Simulation summary

PBEsol+DMFT gives NiFeB [Pnma] a largest long-lived d-shell local moment in the paramagnetic state of 1.480 Bohr magnetons and a max. d-shell μ<sub>inst</sub> of 2.171 Bohr magnetons. PBEsol+DMFT gives Au<sub>9</sub>MnTa<sub>2</sub> [P4/mmm] a largest long-lived d-shell local moment in the paramagnetic state of 3.836 Bohr magnetons and a max. d-shell μ<sub>inst</sub> of 3.890 Bohr magnetons. PBEsol+DMFT gives boron on the carbon site (B<sub>C</sub>) (9-fold site) in CrTiC [P-62m] (1 in 9) a largest long-lived d-shell local moment in the paramagnetic state of 0.716 Bohr magnetons and a max. d-shell μ<sub>inst</sub> of 2.041 Bohr magnetons. PBEsol+DMFT predicts that strontium on the vanadium site (Sr<sub>V</sub>) in B2 RuV (1 in 16) has a largest long-lived d-shell local moment in the paramagnetic state of 0.537 Bohr magnetons and a max. d-shell μ<sub>inst</sub> of 1.944 Bohr magnetons. PBEsol+DMFT gives silver on the iridium site (Ag<sub>Ir</sub>) in AlGaIr<sub>4</sub>Fe<sub>2</sub> [P4/mmm] (1 in 16) a largest long-lived d-shell local moment in the paramagnetic state of 2.876 Bohr magnetons and a max. d-shell μ<sub>inst</sub> of 3.020 Bohr magnetons. PBEsol+DMFT predicts that WMnCa<sub>2</sub>N<sub>4</sub> [Pmn2<sub>1</sub>] has a largest long-lived d-shell local moment in the paramagnetic state of 4.703 Bohr magnetons and a max. d-shell μ<sub>inst</sub> of 4.736 Bohr magnetons. PBEsol+DMFT gives Co<sub>6</sub>IrTa [P4/mmm] a largest long-lived d-shell local moment in the paramagnetic state of 0.515 Bohr magnetons and a max. d-shell μ<sub>inst</sub> of 1.562 Bohr magnetons. PBEsol+DMFT predicts that the Ni<sub>4</sub>Pd (100) surface [C2/m] (3.6 Å film) has a largest long-lived d-shell local moment in the paramagnetic state of 0.827 Bohr magnetons, a max. d-shell μ<sub>inst</sub> of 1.042 Bohr magnetons and a mass enhancement m*/m of 5.871. PBEsol+DMFT gives substitutional antimony (Sb<sub>Pd</sub>) in fcc Pd (1 in 27) a largest long-lived d-shell local moment in the paramagnetic state of 0.139 Bohr magnetons and a max. d-shell μ<sub>inst</sub> of 0.736 Bohr magnetons. PBEsol+DMFT predicts that Pt<sub>2</sub>CoFe<sub>5</sub> [I4/mmm] has a largest long-lived d-shell local moment in the paramagnetic state of 2.042 Bohr magnetons and a max. d-shell μ<sub>inst</sub> of 2.521 Bohr magnetons. PBEsol+DMFT gives Ga<sub>2</sub>Co<sub>3</sub>Mn [P-3m1] a largest long-lived d-shell local moment in the paramagnetic state of 3.370 Bohr magnetons and a max. d-shell μ<sub>inst</sub> of 3.565 Bohr magnetons. PBEsol+DMFT predicts that neutral rhodium on the nickel site (Rh<sub>Ni</sub>) in NiCo<sub>4</sub>RhIr<sub>2</sub> [P4/mmm] (32-atom cell) has a largest long-lived d-shell local moment in the paramagnetic state of 0.497 Bohr magnetons and a max. d-shell μ<sub>inst</sub> of 1.576 Bohr magnetons. PBEsol+DMFT predicts that a neutral vacant indium site (Va<sub>In</sub>) (site 1 of 2) in In<sub>3</sub>Au<sub>12</sub>Cr [P4/mmm] (32-atom cell) has a largest long-lived d-shell local moment in the paramagnetic state of 4.541 Bohr magnetons and a max. d-shell μ<sub>inst</sub> of 4.596 Bohr magnetons. PBEsol+DMFT predicts that the FeRuSi (100) surface [Cmcm] (3.8 Å film) has a largest long-lived d-shell local moment in the paramagnetic state of 1.475 Bohr magnetons, a max. d-shell μ<sub>inst</sub> of 2.235 Bohr magnetons and a mass enhancement m*/m of 2.620. PBEsol+DMFT gives manganese on the molybdenum site (Mn<sub>Mo</sub>) (site 1 of 2) in Mo<sub>2</sub>NbTa<sub>4</sub>C<sub>7</sub> [Cm] (1 in 6) a largest long-lived d-shell local moment in the paramagnetic state of 2.765 Bohr magnetons and a max. d-shell μ<sub>inst</sub> of 3.128 Bohr magnetons. PBEsol+DMFT predicts that sulfur on the selenium site (S<sub>Se</sub>) in Mn<sub>2</sub>Sr<sub>2</sub>OSe<sub>2</sub>F<sub>2</sub> [I4/mmm] (1 in 8) has a largest long-lived d-shell local moment in the paramagnetic state of 4.789 Bohr magnetons and a max. d-shell μ<sub>inst</sub> of 4.811 Bohr magnetons. PBEsol+DMFT predicts that FePtPdNi5 [P4/mmm] has a largest long-lived d-shell local moment in the paramagnetic state of 2.593 Bohr magnetons and a max. d-shell μ<sub>inst</sub> of 2.794 Bohr magnetons. PBEsol+DMFT predicts that the (110) surface of ScFeAl2 [P4/mmm] (6.2 Å film) has a largest long-lived d-shell local moment in the paramagnetic state of 1.774 Bohr magnetons and a max. d-shell μ<sub>inst</sub> of 2.240 Bohr magnetons. PBEsol+DMFT gives Ni<sub>3</sub>PtFe<sub>3</sub> [I4mm] a largest long-lived d-shell local moment in the paramagnetic state of 2.361 Bohr magnetons and a max. d-shell μ<sub>inst</sub> of 2.674 Bohr magnetons. PBEsol+DMFT predicts that W substituting for Nb in Zr3NbC2N2 [P-6m2] (1 in 4) has a largest long-lived d-shell local moment in the paramagnetic state of 0.056 Bohr magnetons and a max. d-shell μ<sub>inst</sub> of 1.655 Bohr magnetons. PBEsol+DMFT predicts that ruthenium on the tungsten site (Ru<sub>W</sub>) in orthorhombic WO<sub>3</sub> [Pbcn] (1 in 8) has a largest long-lived d-shell local moment in the paramagnetic state of 1.309 Bohr magnetons and a max. d-shell μ<sub>inst</sub> of 1.975 Bohr magnetons. PBEsol+DMFT predicts that bismuth on the nickel site (Bi<sub>Ni</sub>) in NiB<sub>2</sub>SiO<sub>6</sub> [R-3] (1 in 7) has a largest long-lived d-shell local moment in the paramagnetic state of 1.912 Bohr magnetons and a max. d-shell μ<sub>inst</sub> of 1.936 Bohr magnetons. PBEsol+DMFT predicts that Ga<sub>3</sub>ZnCo<sub>4</sub> [R-3m] has a largest long-lived d-shell local moment in the paramagnetic state of 0.126 Bohr magnetons, a max. d-shell μ<sub>inst</sub> of 1.363 Bohr magnetons and a mass enhancement m*/m of 1.462. PBEsol+DMFT gives the Rh<sub>4</sub>VMg<sub>3</sub> (110) surface [P4/mmm] (4.3 Å film) a largest long-lived d-shell local moment in the paramagnetic state of 0.376 Bohr magnetons, a max. d-shell μ<sub>inst</sub> of 1.900 Bohr magnetons and a mass enhancement m*/m of 1.283.